DFT results

With r2SCAN+D3(BJ)-ATM, we obtain for C (No. 227) (under biaxial strain of +3% in the (001) plane, other dimensions fixed) an energy relative to the unstrained cell of 36.85 meV/atom and a mean in-plane stress, positive in tension of 32.96 GPa.
With GFN1-xTB (tight binding), we obtain for Al5 As1 P4 (No. 82) (+2.4% [001] uniaxial strain) an energy relative to the unstrained cell of 2.563 meV/atom and a uniaxial stress, positive in tension of 1.639 GPa.
Calculations on As1 In2 P1 (No. 115) (+3% [001] uniaxial strain) with DFT (LDA) yield an energy relative to the unstrained cell of 4.082 meV/atom and a uniaxial stress, positive in tension of 1.735 GPa.
With DFT (r2SCAN), we obtain for TiWO₅ (titanium tungsten oxide) (No. 31) (sheared by +0.75% between the [010] and [100] axes) an energy relative to the unstrained cell of 0.141 meV/atom and a shear stress of 0.456 GPa.
Calculations on Cd1 Cs1 F2 I1 (No. 47) (+1% (001) biaxial strain) with PET-OMat-S (machine-learned potential) yield an energy relative to the unstrained cell of 1.008 meV/atom and a mean in-plane stress, positive in tension of 0.570 GPa.
With PET-OMat-S (machine-learned potential), we obtain for S1 Te2 Zn3 (No. 8) (-1.5% (010) biaxial strain) an energy relative to the unstrained cell of 3.447 meV/atom and a mean in-plane stress, positive in tension of -1.453 GPa.
Calculations on SnSi2Ge3 (I-4m2) (+3% biaxial strain in the (001) plane, other dimensions held) with PET-OMat-S (machine-learned potential) yield an energy relative to the unstrained cell of 17.54 meV/atom and a mean in-plane stress, positive in tension of 3.579 GPa.
Calculations on SrMgSe₂ (strontium magnesium selenide) (No. 166) (under biaxial strain of -2.25% in the (0001) plane, other dimensions fixed) with PET-MAD-S 1.6 (machine-learned potential) yield an energy relative to the unstrained cell of 10.76 meV/atom and a mean in-plane stress, positive in tension of -3.162 GPa.
Calculations on KLaRu₂O₆ (potassium lanthanum ruthenium oxide) (No. 38) (+4.5% (001) biaxial strain) with DFT-PBEsol yield an energy relative to the unstrained cell of 50.07 meV/atom and a mean in-plane stress, positive in tension of 14.36 GPa.
With PET-OMAD-S (machine-learned potential), we obtain for Ge1 Hf1 O8 Si2 (No. 6) (+1.5% (010) biaxial strain) an energy relative to the unstrained cell of 5.765 meV/atom and a mean in-plane stress, positive in tension of 6.356 GPa.
With PET-OMat-S (machine-learned potential), we obtain for K2RuCl3Br3 (R3m) (+3% biaxial strain in the (0001) plane) an energy relative to the unstrained cell of 3.136 meV/atom and a mean in-plane stress, positive in tension of 0.496 GPa.
With DFT (r2SCAN), we obtain for TaNbV₂O₁₀ (tantalum niobium vanadium oxide) (No. 6) (+1.2% (100) biaxial strain) an energy relative to the unstrained cell of 4.102 meV/atom and a mean in-plane stress, positive in tension of 4.121 GPa.
Calculations on InGaAlN₃ (indium gallium aluminum nitride) (No. 156) (+3.6% [11-20] uniaxial strain) with SevenNet-l3i5 (machine-learned potential) yield an energy relative to the unstrained cell of 10.01 meV/atom and a uniaxial stress, positive in tension of 6.924 GPa.
With SevenNet-l3i5 (machine-learned potential), we obtain for ZrN (zirconium nitride) (No. 194) (-0.5% [0001] uniaxial strain) an energy relative to the unstrained cell of 0.373 meV/atom and a uniaxial stress, positive in tension of -1.951 GPa.
Calculations on WMoAl₁₀ intermetallic (No. 149) (+2% (0001) biaxial strain) with EAM (force field) yield an energy relative to the unstrained cell of 4.454 meV/atom and a mean in-plane stress, positive in tension of 1.853 GPa.
With DFT-PBEsol, we obtain for S2 Se2 Sn5 Te1 (No. 44) (+0.75% (010) biaxial strain) an energy relative to the unstrained cell of 1.081 meV/atom and a mean in-plane stress, positive in tension of 0.894 GPa.
Calculations on Mg₂ZnO₃ (magnesium zinc oxide) (No. 164) (-2.4% [0001] uniaxial strain) with rigid-ion Morse (force field) yield an energy relative to the unstrained cell of 4.608 meV/atom and a uniaxial stress, positive in tension of -6.466 GPa.
With DFT-PBEsol, we obtain for W₇Nb intermetallic (No. 115) (+1.6% [100] uniaxial strain) an energy relative to the unstrained cell of 6.045 meV/atom and a uniaxial stress, positive in tension of 8.117 GPa.
Calculations on Ba2Zr6BCl17 (I4/m) (+2.4% biaxial strain in the (110) plane, other dimensions held) with DFT-PBEsol yield an energy relative to the unstrained cell of 3.342 meV/atom and a mean in-plane stress, positive in tension of 1.211 GPa.
With DFT (r2SCAN), we obtain for a 2D sheet of Pb2 S1 Se1 (uniaxial strain εyy = +2%, y in-plane and ⊥ shortest lattice vector) an energy relative to the unstrained cell of 1.227 meV/atom and a uniaxial stress, positive in tension of 0.426 N/m.
With DFT (LDA), we obtain for InGaNAs (R3m) (+2% biaxial strain in the (11-20) plane, other dimensions held) (remark: doubtful) an energy relative to the unstrained cell of 8.504 meV/atom.
Calculations on CoAl₃ intermetallic (No. 221) (-3% [111] uniaxial strain) with MEAM (force field) yield an energy relative to the unstrained cell of 6.784 meV/atom and a uniaxial stress, positive in tension of -5.179 GPa.
With PW91, we obtain for NbMnCoAl (F-43m) (-0.5% biaxial strain in the (001) plane) an energy relative to the unstrained cell of 0.854 meV/atom and a mean in-plane stress, positive in tension of -1.965 GPa.
With DFT-PBE, we obtain for ScPb₂TaO₆ (scandium lead tantalum oxide) (No. 25) (+2% [001] uniaxial strain) an energy relative to the unstrained cell of 0.471 meV/atom and a uniaxial stress, positive in tension of 0.659 GPa.
Calculations on W₃MoO₁₂ (tungsten molybdenum oxide) (No. 75) (+2% (001) biaxial strain) with PET-OMAD-S (machine-learned potential) yield an energy relative to the unstrained cell of 4.864 meV/atom and a mean in-plane stress, positive in tension of 3.349 GPa.
With PET-OMAD-S (machine-learned potential), we obtain for γ-Ta₅Si₃ (under biaxial strain of +2% in the (0001) plane, other dimensions fixed) an energy relative to the unstrained cell of 19.16 meV/atom and a mean in-plane stress, positive in tension of 9.253 GPa.
Calculations on MgZn₃SnO₆ (magnesium zinc tin oxide) (No. 160) (+1% [1-100] uniaxial strain) with DFT-PBE yield an energy relative to the unstrained cell of 0.410 meV/atom and a uniaxial stress, positive in tension of 1.144 GPa.
With PBE+D3(BJ), we obtain for Mo4 S7 Se1 (No. 8) (+0.5% [010] uniaxial strain) an energy relative to the unstrained cell of 0.230 meV/atom and a uniaxial stress, positive in tension of 1.031 GPa.
With DFT-PBE, we obtain for Ga2 In2 P3 Sb1 (No. 35) (sheared by +3.6% between the [100] and [010] axes) an energy relative to the unstrained cell of 2.307 meV/atom and a shear stress of 0.800 GPa.
Calculations on Co1 Ge2 Hf1 Si2 (No. 160) (-2% (11-20) biaxial strain) with PET-MAD-S 1.6 (machine-learned potential) yield an energy relative to the unstrained cell of 10.84 meV/atom and a mean in-plane stress, positive in tension of -5.441 GPa.
With WC, we obtain for cubic SrF₂ (+0.5% (110) biaxial strain) an energy relative to the unstrained cell of 0.327 meV/atom and a mean in-plane stress, positive in tension of 0.651 GPa.
Calculations on GaSc₃O₆ (gallium scandium oxide) (No. 146) (-0.5% (0001) biaxial strain) with DFT-PBEsol yield an energy relative to the unstrained cell of 0.750 meV/atom and a mean in-plane stress, positive in tension of -1.897 GPa.